First-principles data

Formula	Case	Method	Remark	Overall reaction energy per removed atom [eV]
fluorinated monoclinic ZrO2(-111), with 18.0 F per nm²	reaction Zr* + 4 F* + CH4(g) → Zr vacancy + ZrF3(CH3)(g) + HF(g) at a top Zr atom (originally bonded to 6 F; already out on the surface, 6.4 Å from its lattice site), in a rebuilt form of the surface, 1.33 nm² cell	HSE06-D3(BJ)//r²SCAN+rVV10	r2SCAN+rVV10 missed its lab check on which materials etch; the surface has many rebuilt forms, and lower ones may exist; the surface is metastable, as it has a lower form	4.72